- BiPTe2I2 (space group #6): r2SCAN+D3(BJ) wavenumber of the lowest-lying optical phonon at the Brillouin zone centre (negative if imaginary) 41.74 cm-1
- NbW (space group #35): HSE06 computed bandgap 0.00 eV
- ReRh2Al3 (space group #123): PET-OMat-S (machine-learned potential) volume per atom 13.8 A^3/atom
- HfZrLiAg (space group #99): r2SCAN+SOC D(E) averaged from about 0.2 eV below to about 0.2 eV above EF 0.405 states/eV per atom
- ZnIn2SeS3 (space group #8): r2SCAN directionally averaged hole effective mass (harmonic mean) 0.459 m_e
- Ga2Al2B2Sb3P3 (space group #5): r2SCAN average distance d_avg from P to the 4 nearest atoms 2.270 Å, average distance d_avg from Sb to the 4 nearest atoms 2.524 Å
- InP (indium phosphide), +5.4% [001]/[110] shear strain: LDA computed bandgap 0.35 eV [observed: unstrained InP (cubic (-43m), F-43m): band gap 1.35 eV]
- InGaZnO4 (IGZO) (space group #160), -4.5% axial strain in the [11-20] direction: PBEsol volume per atom 11.5 A^3/atom